First-principles data

Within WC, antimony incorporated on the indium sublattice in CuAu-type CuInS<sub>2</sub> (Sb doping level: 25%) is found to have a calculated energy of the lowest unoccupied state relative to the highest occupied state of 0.000 eV.
Within hybrid DFT (HSE06), CdHgSeTe [P3m1] is found to have a calculated energy of the lowest unoccupied state relative to the highest occupied state of 0.142 eV.
Within hybrid DFT (HSE06), a neutral native magnesium interstitial in hexagonal MgZn<sub>2</sub>S<sub>3</sub> [P6<sub>3</sub>mc] (calculated in a cell of 36 atoms) is found to have a calculated energy of the lowest unoccupied state relative to the highest occupied state of 1.537 eV.
A neutral native antimony interstitial in monoclinic InGa<sub>7</sub>PSb<sub>7</sub> [Cm] (calculated in a cell of 32 atoms) was studied in hybrid DFT (HSE06), where its calculated energy of the lowest unoccupied state relative to the highest occupied state equals 0.000 eV.
Within AM05, Ga6AsSb5 [R3] is found to have a calculated energy of the lowest unoccupied state relative to the highest occupied state of 0.000 eV.
Within MS1, monoclinic Mg<sub>2</sub>CdHg<sub>4</sub>Te<sub>7</sub> [Cm] is found to have a calculated energy of the lowest unoccupied state relative to the highest occupied state of 0.000 eV.
Nickel incorporated on the iron sublattice in tetragonal MnFe<sub>2</sub>Al [I4/mmm] (on 1 of 16 sublattice sites) was studied in DFT (PBEsol) (remark: doubtful: the moment doesn't fit the electron count, so bands are partly filled on this k-mesh), where its calculated energy of the lowest unoccupied state relative to the highest occupied state equals 0.000 eV.
trigonal Ga<sub>3</sub>AlTeSe<sub>3</sub> [P3m1] was studied in rVV10, where its calculated energy of the lowest unoccupied state relative to the highest occupied state equals 0.171 eV.
trigonal LuH<sub>3</sub> was studied in r2SCAN+D3(BJ)-ATM+SOC, where its calculated energy of the lowest unoccupied state relative to the highest occupied state equals 0.000 eV.
Cl substituting for S in Cu2ZnSiS2Se2 [C2] (10% Cl) was studied in hybrid DFT (HSE06), where its calculated energy of the lowest unoccupied state relative to the highest occupied state equals 0.000 eV.
Within hybrid DFT (HSE06), a neutral magnesium vacancy defect (site 2 of 2) in rhombohedral Mg<sub>2</sub>IrInO<sub>6</sub> [R3] (calculated in a cell of 40 atoms) (remark: not the ground state) is found to have a calculated energy of the lowest unoccupied state relative to the highest occupied state of 0.000 eV, a M<sub>tot</sub> per cell of 8 μB and a largest local magnetic moment (spin contribution) of 1.354 μB.
Within BLYP, orthorhombic In<sub>5</sub>Al<sub>2</sub>Sb<sub>7</sub> [Imm2] is found to have a calculated energy of the lowest unoccupied state relative to the highest occupied state of 0.000 eV.
Platinum incorporated on the antimony sublattice in rhombohedral SnSb<sub>2</sub>Te<sub>4</sub> [R-3m] (Pt doping level: 25%) was studied in r2SCAN+rVV10, where its calculated energy of the lowest unoccupied state relative to the highest occupied state equals 0.000 eV.
Within DFT (r2SCAN), trigonal SrCaGe [P31m] is found to have a calculated energy of the lowest unoccupied state relative to the highest occupied state of 0.059 eV.
A neutral Cd-on-Hg antisite (site 1 of 2) in CdHg2ZnTe4 [P1] (32-atom cell) was studied in DFT (PBEsol), where its calculated energy of the lowest unoccupied state relative to the highest occupied state equals 0.047 eV.
Within DFT (r2SCAN), bismuth incorporated on the germanium sublattice (site 2 of 8) in triclinic Ge<sub>2</sub>Si [P1] (on 1 of 16 sublattice sites) is found to have a calculated energy of the lowest unoccupied state relative to the highest occupied state of 0.000 eV.